bare TiN(100) + 2.8 H/nm², recoil ejection of TiH from the surface, one run with TiH recoiling as a unit at an initial 8.873 eV along the outward normal, bound to the surface by 5 Ti–N bonds, its Ti starting 1.74 Å below the uppermost atom, 0.71 nm² supercell at 0 K
functional: r2SCAN molecular dynamics
restoring force on TiH at 125.8 fs: 0.36 eV/Å